DFT results

[hybrid DFT (HSE06)] low quartz (SiO2), iridium incorporated on the silicon sublattice, charge -3, spin 1, about C1 symmetry, nucleus: O with 1 Si at 1.69 Å and 1 Ir at 1.91 Å, part of the defect, 1.91 Å from the atom with the most spin (remark: the ground state is unsure; the sign means little, as η is near 1): ¹⁷O quadrupole coupling constant = -6.63 MHz, nuclear quadrupole coupling asymmetry η = 0.96